DFT results

* ZrNbMn4 in No. 216, neutral Nb on the Mn site, periodic cell with 24 atoms: r2SCAN+rVV10 density of states within about 0.4 eV of the Fermi level 0.801 states/eV per atom, spin polarisation near the Fermi level 26.92 %, net spin moment of the cell 20.35 μB, largest spin moment on one atom 2.130 μB
* VIrCo in No. 194, Ru dopant on a Co site, 1/12 substitution: hybrid DFT (HSE06) density of states within about 0.4 eV of the Fermi level 0.486 states/eV per atom
* Sr2TiRuO6 in No. 225, Ba dopant on a Sr site, 1/8 substitution: r2SCAN+rVV10 (remark: doubtful) density of states within about 0.4 eV of the Fermi level 0.229 states/eV per atom
* BaCuAs in P63/mmc, neutral As vacancy, 24-atom cell: rMS-RPBEl density of states within about 0.4 eV of the Fermi level 0.390 states/eV per atom
* Ru2Pt3 in No. 166, Pd dopant on a Pt site (next to 12 Pt), 1/21 substitution: hybrid DFT (HSE06) density of states within about 0.4 eV of the Fermi level 0.819 states/eV per atom
* Ru2Co3NiAl6 in Pmmm, Ge substituting for Al (next to 6 Al, 4 Co, 2 Ni and 2 Ru), 1 in 12: HSEsol density of states within about 0.4 eV of the Fermi level 0.208 states/eV per atom
* V3Pd2 in I4/mmm: DFT (PBEsol) density of states within about 0.4 eV of the Fermi level 0.889 states/eV per atom
* ZrNiAuAl in P-6m2, Pd substituting for Ni, 1 in 8: TM density of states within about 0.4 eV of the Fermi level 0.489 states/eV per atom